DFT results

Compound; System; Method; Remark; ¹⁷O quadrupolar coupling constant C_Q [MHz]
non-crystalline InGaZnO4 formed by cooling at 270 kelvin per picosecond; O atom (bonded to 3 Ga at 1.89 to 2.03 Å), pristine, quenched model 1; HSE06 on r2SCAN geometries; "such values missed their lab check; a learned potential made the glass"; -4.42